Computed values

At the r2SCAN+rVV10 level, the band of the bend of OH bonded to Si (mixed with the Si-O stretch of OH bonded to Si; the lower in wavenumber of 2 such; 3 modes per cell) at the reacting site after the step Hf-O-H* + TiCl4 → Hf-O-TiCl3* + HCl (earlier: HfCl4 binds at O-H and loses Cl as HCl, then H2O replaces the grafted group's Cl with OH, releasing HCl (three times)) on α-cristobalite SiO2(101) with 4.9 single silanols per nm² (1.6 nm² cell) (remark: the product may have lower forms) shows a portion of the band attributable to the stated motion of 64 %.
At the HSE06+rVV10 on r2SCAN+rVV10 geometries level, 1T-HfSe2 monolayer, free-standing, with one top-side Se point vacancy and one Pb atom (remark: the same calculation in r2SCAN+rVV10 missed its lab check) shows an E_sheet + E_free atom − E_sheet+atom at the most stable site of 3.07 eV and a most favorable site energy, adatom on the perfect sheet as reference of -1.17 eV.